We ran ωB97M-V/SMD//B3LYP-D4 on the seventh intermediate in the aqueous cleavage of the Si-N bond of Si(NH2)3-NHSi(OH)3 (a cluster model of silicon nitride) by HF with H3O⁺ (3 further explicit waters, etchant at 1 mol/L, its parts already together, associative path; at this point: adduct) and found that its Wiberg bond order between the central Si and the leaving N is 0.44, its intrinsic atomic orbital partial charge on the central silicon atom is 1.78 e and its q_IAO(leaving N) is -0.95 e.

We ran ωB97M-V/SMD//B3LYP-D4 on the third intermediate in the aqueous cleavage of the Si-N bond of Si(NH2)2-NH in the ring Si(NH2)2NH(SiH2NH)3 (a cluster model of silicon nitride) by HF (3 further explicit waters, etchant at 1 mol/L, associative path; at this point: adduct) and found that its Wiberg bond order between the central Si and the leaving N is 0.36, its intrinsic atomic orbital partial charge on the central silicon atom is 1.77 e, its q_IAO(leaving N) is -0.96 e and its Si-F WBO (newly formed bond) is 0.48.

When transition state 1 of the aqueous Si(OH)₃-NH₂ + H₃PO₄ reaction (Si-N cleavage, silicon nitride cluster model) (2 further explicit waters, etchant at 1 mol/L, associative path; at this point: Si-O forms) is calculated with ωB97M-V/SMD//B3LYP-D4, the Wiberg bond order between the central Si and the leaving N is 0.53, the intrinsic atomic orbital partial charge on the central silicon atom is 1.91 e, the q_IAO(leaving N) is -0.78 e and the Wiberg bond index (WBI) for the incipient Si–O bond is 0.09.

When IM2 along the aqueous-phase pathway for Si–N bond breaking by the OH⁻ anion in the Si(NH₂)₃-NHSiH₃ cluster model of silicon nitride (3 further explicit waters, etchant at 1 mol/L, associative path; at this point: adduct) is calculated with ωB97M-V/SMD//B3LYP-D4, the Wiberg bond order between the central Si and the leaving N is 0.33, the intrinsic atomic orbital partial charge on the central silicon atom is 1.72 e, the q_IAO(leaving N) is -0.97 e and the Si-O WBO (newly formed bond) is 0.60.